First-principles data

1. orthorhombic CoTa₂O₇ (C222): r2SCAN+U+rVV10 E_form -2.4 eV per atom
2. orthorhombic Zr₂CuSi (Pmmn): r2SCAN E_form -0.6 eV per atom
3. monoclinic Nd₂MnTiO₆ (P2₁/c): r2SCAN E_form -3.3 eV per atom
4. Ag2Be2SnS5 (C2): r2SCAN+rVV10 E_form -0.6 eV per atom
5. monoclinic Li₄Mn₈Fe₃AlO₁₆ (Pm): r2SCAN+U E_form -2.1 eV per atom
6. trigonal Zn₂OS (P3): r2SCAN+rVV10 E_form -1.3 eV per atom
7. Ba5NiO2 (P21/m): r2SCAN E_form -1.4 eV per atom
8. monoclinic In₂SbSe₅ (P2/c): r2SCAN+rVV10 E_form -0.5 eV per atom
9. Ti4CoIr (I41md): r2SCAN E_form -0.5 eV per atom
10. orthorhombic Hf₆Ge (Iba2): r2SCAN E_form -0.2 eV per atom
11. tetragonal LiCd₂InTe₄ (I4̄2m): HSE06 E_form -0.7 eV per atom
12. rhombohedral TiO₂(CO₂) (R3̄m): r2SCAN+rVV10 E_form -2.2 eV per atom
13. tetragonal GdTe₂ (P4/nmm): r2SCAN E_form -1.4 eV per atom
14. orthorhombic KBa₂SrCrTiRu₂O₁₂ (Cmme): r2SCAN E_form -2.4 eV per atom
15. tetragonal Sc₂Ir₂B (I4/mmm): r2SCAN E_form -0.8 eV per atom
16. tetragonal Fe₃Co₅ (P4/mmm): r2SCAN E_form -0.1 eV per atom
17. tetragonal Mo₂PdCu (P4/nmm): r2SCAN E_form 0.1 eV per atom
18. hexagonal Ni₃As₂ (P6̄m2): r2SCAN+rVV10 E_form -0.1 eV per atom
19. rhombohedral CaBi₂ZrS₆ (R3̄m): r2SCAN E_form -1.1 eV per atom
20. hexagonal Hf₆V₂Ge (P6̄m2): r2SCAN E_form -0.2 eV per atom
21. orthorhombic TcNi₂B₂ (Imm2): r2SCAN E_form -0.2 eV per atom
22. orthorhombic Pd₅Si₃ (Pnma), spin-unpolarized: r2SCAN E_form -0.6 eV per atom
23. orthorhombic V₄MnFe₂ (Cmmm): r2SCAN E_form -0.1 eV per atom
24. monoclinic LaYNi₂Te₅ (P2/m): r2SCAN+rVV10 E_form -0.9 eV per atom